Task: estimate the DFT (r2SCAN) result for interstitial hydrogen near the interface between amorphous ZrO<sub>2</sub> and the underlying amorphous Al<sub>2</sub>O<sub>3</sub> (3.3 Å into the amorphous ZrO2 from interface 1, bonded to 1 O at charge +1, bonded to 2 Zr at charge -1) (remark: one site in one model; the glass itself may hold the carrier; the same calculation in HSE06 missed its lab check).
Answer: Fermi level above the amorphous ZrO<sub>2</sub> VBM at which charge states +1 and -1 have equal formation energy 3.05 eV